Simulation summary

| formula | space group | system | theory | remark | result | measured |
|---|---|---|---|---|---|---|
| Pt3SeS5 | - | 2D form | HISS | - | calculated largest eigenvalue gap in the neighborhood of the Fermi level 2.916 eV; calculated E_gap (HOMO-LUMO) 2.916 eV | - |
| FeGe2 | I4/mcm | - | r2SCAN | - | density of states within about 0.4 eV of the Fermi energy 0.388 states/eV per atom; spin polarisation near the Fermi level -7.09 %; maximum atom-resolved spin moment 1.683 μ_B | ordered moment = 1 μB (for Fe, 4.2 K, approximate) |
| ScZr2In3 | No. 65 | - | r2SCAN | - | volume per atom 22.0 Å³ per atom | - |
| Zr3Ni4Si2 | No. 189 | (10-10) surface plane, film thickness 5.4 Å | r2SCAN | - | surface formation energy 2.36 J/m2 | - |
| LaAu4 | No. 139 | - | PET-OMat-S (machine-learned potential) | - | E_f -0.60 eV atom⁻¹ | - |
| Ga7N2P3As2 | No. 1 | neutral vacancy on the Ga sublattice (V_Ga) (site 6 of 7), periodic cell with 28 atoms | r2SCAN | - | maximum host-atom displacement Δr_max 0.459 Å | - |
| SrMg6Ge2 | No. 123 | As-for-Ge substitution (As_Ge), 1 out of 8 | PBEsol | - | density of states within about 0.4 eV of the Fermi energy 0.358 states/eV per atom | - |
| NiAs-type CoSb | P63/mmc | (11-20) surface, 3.8 Å film | r2SCAN | - | work function Φ 4.64 eV | - |
| NaLa2FeO6 | No. 148 | neutral vacancy on the La sublattice (V_La), periodic cell with 30 atoms | r²SCANh | - | calculated largest eigenvalue gap in the neighborhood of the Fermi level 0.953 eV; calculated E_gap (HOMO-LUMO) 0.450 eV; net spin magnetisation per cell 12 μ_B; maximum atom-resolved spin moment 2.644 μ_B | - |
| NiCo2Ge2 | P-6m2 | (11-20) surface, 7.7 Å film | HSE06 | not the ground state | calculated bandgap energy 0.00 eV | - |
| Y4RuPt3 | No. 123 | - | PBEsol | - | density of states within about 0.4 eV of the Fermi energy 0.453 states/eV per atom | - |
| SrIrCoSi2 | I-4m2 | - | PBEsol+DMFT | - | maximum long-time d-shell magnetic moment in the paramagnetic phase 0.101 μ_B; maximum short-time (τ = 0) d-shell moment 1.366 μ_B; effective mass enhancement 1.140 | - |
| TaPtAl | No. 216 | neutral vacancy on the Al sublattice (V_Al), periodic cell with 24 atoms | HSE06 | doubtful: the moment doesn't fit the electron count, so bands are partly filled on this k-mesh | calculated E_gap (HOMO-LUMO) 0.000 eV; net spin magnetisation per cell 1.25 μ_B; maximum atom-resolved spin moment 0.217 μ_B | - |
| Mn2Bi3 | No. 167 | (10-11) surface plane, film thickness 8.5 Å | r2SCAN | - | density of states within about 0.2 eV of the Fermi energy 0.405 states/eV per atom; spin polarisation near the Fermi level 14.55 %; maximum atom-resolved spin moment 4.346 μ_B | - |
| Co5NiS8 | No. 119 | neutral vacancy on the Co sublattice (V_Co) (6-fold site), periodic cell with 28 atoms | r2SCAN | - | average outward breathing displacement of the defect's nearest neighbours 0.071 Å; maximum host-atom displacement Δr_max 0.128 Å | - |
| CsNaPb2Br6 | No. 146 | neutral vacancy on the Na sublattice (V_Na), periodic cell with 40 atoms | r2SCAN | - | average outward breathing displacement of the defect's nearest neighbours 0.321 Å; maximum host-atom displacement Δr_max 0.465 Å | - |
| V7Zn | R-3m | neutral V vacancy (next to 7 V and 1 Zn), 32-atom cell, Zn-rich | PBEsol | - | formation energy E_f 2.51 eV | - |
| Ag3AuS2 | No. 15 | neutral interstitial O (O_i), 24 atoms per supercell, pure elements as reference | LDA | doubtful: it includes the strain energy of another functional's geometry | formation energy E_f -0.91 eV | - |
| Mg4STe3 | No. 25 | As-for-S substitution (As_S), 1 out of 4 | r²SCAN+D3(BJ)-ATM | doubtful: it includes the strain energy of another functional's geometry | ΔE_sub 3.09 eV | - |
| ZnGa2SnN4 | Pmm2 | neutral N interstitial, 32-atom cell, from the pure elements | optB88-vdW | doubtful: it includes the strain energy of another functional's geometry | formation energy E_f 3.66 eV | - |
| LaYCo2 | No. 38 | (0 1 0) surface plane, film thickness 4.0 Å | HSE06 | doubtful: it includes the strain energy of another functional's geometry | surface formation energy 0.31 J/m2 | - |
| GdBiO4 | No. 14 | - | r2SCAN | - | net magnetic moment μ 1.17 Bohr magnetons per atom | - |
| Sr2NiH5 | No. 107 | neutral vacancy on the Sr sublattice (V_Sr), periodic cell with 32 atoms | AM05 | - | density of states within about 0.4 eV of the Fermi energy 0.203 states/eV per atom | - |
| Na2PdZnO4 | No. 10 | - | PBEsol | - | G_H 57.58 GPa; VRH-averaged elastic modulus E 147.5 GPa; Poisson's ratio (Voigt–Reuss–Hill average) 0.281; polycrystalline P-wave velocity 5.923 km/s; polycrystalline transverse sound velocity 3.269 km/s; elastic Debye temperature θ_D 489.8 K | - |